DFT results

Hf3Nb2C5 (C2/m), neutral C vacancy (site 2 of 3), 30-atom cell by PBEsol (remark: doubtful: it relaxed to a cell whose proportions differ from the given one's by over 8%) → N(E) within ~0.4 eV of E<sub>F</sub> 0.288 states/eV per atom
Sn<sub>5</sub>SiGe<sub>6</sub> (P3m1, trigonal), neutral Va<sub>Ge</sub> defect (site 4 of 6), supercell of 36 atoms by PBEsol → largest local magnetic moment (spin contribution) 0.000 μ_B
Li<sub>8</sub>PNH<sub>2</sub> (I-4, tetragonal) by vdW-DF2 → volume per atom 12.5 Å³ per atom
(11-20)-oriented WC-type VN surface (P-6m2, hexagonal), 5.4 Å thick by PBEsol → surface energy 3.61 J m-2
CaBe<sub>2</sub>Ge<sub>2</sub> (P4/nmm, tetragonal) by revTPSS → N(E) within ~0.4 eV of E<sub>F</sub> 0.145 states/eV per atom
BiNbS<sub>2</sub>Se<sub>2</sub> (Pm, monoclinic) by r²SCAN+rVV10 → calculated minimum direct band gap 0.317 eV
ordered Sn<sub>0.25</sub>Si<sub>0.25</sub>Ge<sub>0.5</sub> (R3m, rhombohedral) by PBE+D3(BJ) → N(E) within ~0.2 eV of E<sub>F</sub> 0.046 states/eV per atom
NaLiH<sub>8</sub>N<sub>6</sub>C<sub>6</sub>O<sub>8</sub> (P1, triclinic) by PBE+D3(BJ) → average distance d<sub>avg</sub> from Li to the 11 nearest atoms 2.484 Å
Hf4PdCd (C2/m) by PET-MAD-S 1.6 (machine-learned potential) (remark: without LO-TO splitting) → highest phonon wavenumber at q = 0 (without LO–TO splitting) 167 cm-1
GaS (P6<sub>3</sub>mc, hexagonal), 2D sheet, N = 3 layers by LDA → ionization energy 5.76 eV; vs expt.: GaS (P63/mmc): ionisation energy = 6.5 eV
Mg<sub>9</sub>Te<sub>8</sub>S (R3m, rhombohedral), dopants far apart by HSE06@PBE → calculated largest energy gap near the Fermi level 3.119 eV, calculated ε(lowest unoccupied) − ε(highest occupied) 3.119 eV
(100)-oriented ordered Ba<sub>0.5</sub>Sr<sub>0.5</sub>Ti<sub>0.5</sub>Hf<sub>0.5</sub>O<sub>3</sub> surface (I-4, tetragonal), 5.7 Å thick by PBEsol → calculated E<sub>gap</sub> 3.59 eV
ordered Sn<sub>0.125</sub>Ge<sub>0.625</sub>Si<sub>0.25</sub> (P3m1, trigonal), neutral Va<sub>Ge</sub> defect (next to 3 Si and 1 Sn), supercell of 32 atoms by r²SCAN → mean outward NN displacement Δr around the defect -0.557 Å, largest displacement of a host atom 2.389 Å
TiW<sub>2</sub>NiGe<sub>8</sub> (Pm, monoclinic) by vdW-DF → volume per atom 17.5 Å³ per atom
SnSeS (P1, triclinic) by HSE06@PBE → calculated minimum direct band gap 1.666 eV
(100)-oriented FeNi<sub>2</sub> surface (I4/mmm, tetragonal), 5.0 Å thick by PBE → N(E) within ~0.2 eV of E<sub>F</sub> 1.353 states/eV per atom, spin polarization near E<sub>F</sub> -72.95 %, largest local magnetic moment (spin contribution) 2.904 μ_B
ordered Sn<sub>1.5</sub>Ge<sub>2</sub>Si<sub>0.5</sub>C (Cm, monoclinic) by MACE-MPA-0 (machine-learned potential) → longitudinal sound velocity v<sub>l</sub> (polycrystalline) 4.454 km/s, transverse wave speed c<sub>T</sub> in a polycrystalline solid 2.264 km/s, θ<sub>D</sub> from elastic constants 274.3 K
Sc2Se2Te (R-3m), sheet, 3 layers by optB86b-vdW → calculated minimum direct band gap 1.361 eV
Al<sub>6</sub>As<sub>4</sub>BiSb (C222, orthorhombic) by PBEsol → average distance d<sub>avg</sub> from Sb to the 4 nearest atoms 2.624 Å
(100)-oriented TiNbGe<sub>2</sub> surface (Cmmm, orthorhombic), 3.6 Å thick by PBEsol → electron work function 3.70 eV
tetragonal AgI, 2D sheet, N = 2 layers by MACE-MPA-0+D3(BJ) (machine-learned potential) → energy of cleavage 0.26 J m-2
monoclinic Co3Ir3MoTi (Pm) by r²SCAN → heat of formation -0.29 eV per atom
ordered LiTa<sub>0.5</sub>Nb<sub>0.5</sub>O<sub>3</sub> (R3, rhombohedral) by PBE → highest Γ-point phonon frequency of the simulation cell 870.0 cm-1, mixing enthalpy with respect to R3c LiNbO<sub>3</sub> and R3c LiTaO<sub>3</sub> 2.111 meV atom⁻¹
(110)-oriented cubic AlP surface, 7.7 Å thick by LDA → calculated minimum direct band gap 1.724 eV; vs expt.: bulk AlP (zincblende, F-43m): smallest direct gap = 3.63 eV (4 K, optical)